- BaNi2As2 (space group I4/mmm), at a pressure of 20 GPa: TPSS volume 16.0 Å³ per atom
- Pb2TiSnO6 (space group P4/mmm): MACE-MPA-0 (machine-learned potential) elastic constant C44 80.18 GPa, Poisson's ratio (Hill average) 0.285, longitudinal speed of sound in a polycrystal 5.628 km/s, transverse speed of sound in a polycrystal 3.086 km/s, elastic Debye temperature 432.9 K
- Ti3Mn3Sn2 (space group P-6m2): SCAN (remark: doubtful) density of states within about 0.2 eV of the Fermi level 0.700 states/eV per atom, spin polarisation near the Fermi level -53.28 %, largest spin moment on one atom 3.494 μB
- Ti4MgZnS8 (space group F-43m), fixed Sc4MgZnS8 cell: DFT (PBEsol) (remark: doubtful) net magnetic moment 0.20 μB per atom
- Cs4BiTaCl12 (space group R-3m), +1% (0001) biaxial strain: DFT (PBE) (remark: doubtful) lattice constant c 38.27 Å
- WMo2ReS8 (space group Imm2), +1.6% (010) biaxial strain: GFN1-xTB (tight binding) (remark: doubtful: it relaxed to a cell whose proportions differ from the given one's by over 8%) volume 17.9 Å³ per atom
- rock-salt YSb (space group Fm-3m), at 4.5 GPa: PW91 density of states within about 0.2 eV of the Fermi level 0.144 states/eV per atom
- Ti2PtPdSi2 (space group Pmn21), +2.4% uniaxial strain along [001]: PET-OMat-S (machine-learned potential) volume 15.1 Å³ per atom
- CsKGe2Br6 (space group Pm), uniaxial strain ε = -1% along [100]: DFT (PBEsol) volume 34.4 Å³ per atom
- BaCaOSe (space group P4/mmm), at a pressure of 4.5 GPa: DFT (PBE) change in volume -7.406 %
- GaAlSb2 (space group R3m), -1% (0001) biaxial strain: HSE06@PBE theoretical smallest direct gap 1.248 eV
- PbBi (space group Pm-3m): TPSS (remark: doubtful: it includes the strain energy of another functional's geometry) energy relative to the C2/m structure -107.3 meV/atom